Calculated properties

| compound | space group | system | theory | result |
|---|---|---|---|---|
| Pr3Co11B4 | P6/mmm | - | DFT (PBE) | formation energy -0.25 eV per atom |
| CaMgCl4 | C2/m, #12 | +2% [010] uniaxial strain | r²SCAN0 | calculated band gap 7.53 eV |
| ScAgSTe | Pmm2, #25 | - | GW (G0W0@PBE) | calculated band gap 0.88 eV |
| Ti3Ni3Al2 | Pm, #6 | +1% [001] uniaxial strain | DFT (PBEsol) | density of states within about 0.2 eV of the Fermi level 0.880 states/eV per atom; energy relative to the unstrained cell 0.856 meV/atom; uniaxial stress, positive in tension 2.019 GPa |